DFT results

EuZn2CSe in P3m1, No. 156, biaxially strained by -2% in the (0001) plane by DFT-PBE → max. atomic spin moment ms 6.564 μ_B, strain-induced change in total energy 6.484 meV per atom, average of the two in-plane principal stresses (tension taken as positive) -2.854 GPa
LiCdVO4 (lithium cadmium vanadate) in P4322, No. 95 by PBE+U → max. atomic spin moment ms 0.000 μ_B
CoCu3Al5 in P2/m, No. 10, under 2 GPa by DFT-PBE (remark: doubtful) → max. atomic spin moment ms 0.537 μ_B
VMoSTe3 in P3m1, on the lattice of WMoSTe3 by DFT-PBE → max. atomic spin moment ms 1.274 μ_B
V9Ni2P4 in P4/mbm by DFT-PBE → max. atomic spin moment ms 0.000 μ_B
TiYSc2O6 in R32, No. 155 by DFT-PBE → max. atomic spin moment ms 0.788 μ_B
MnNi3O4 in P2/m, No. 10, biaxially strained by -1% in the (001) plane by DFT-PBEsol (remark: doubtful: differences from other cells or methods may come from unequal k-meshes, smearings or other settings) → max. atomic spin moment ms 3.666 μ_B
CoIn2F8 in P21/c, No. 14 by PBE+U → max. atomic spin moment ms 2.800 μ_B
Li2Cr3NbO8 in R-3m, No. 166, cell parameters taken from Li2Ti3NbO8 by revPBE → max. atomic spin moment ms 2.834 μ_B
H4MnO2Cl2 in C2/m by PBE+U → max. atomic spin moment ms 4.535 μ_B
LaCr4Si2 in Pnnm, No. 58 by DFT-PBE → max. atomic spin moment ms 0.000 μ_B
K3Li2VF9 in Amm2 by PBE+U → max. atomic spin moment ms 1.650 μ_B